bare Pt(111), removal of one surface atom as Pt(g), 0.80 nm² cell by r²SCAN+rVV10 (remark: not checked against measurements; an upper bound; r2SCAN+rVV10's magnetism here may be an artefact) → energy of removal at the most favourable site found, using surface ligands where any are needed 7.40 eV
Cl-covered W(110) at a coverage of 4.7 Cl atoms/nm², starting from the clean surface, removal of one surface atom as WCl4(g), 0.85 nm^2 surface supercell by r²SCAN+rVV10 (remark: not checked against measurements; an upper bound) → energy of removal at the most favourable site found, using surface ligands where any are needed 10.48 eV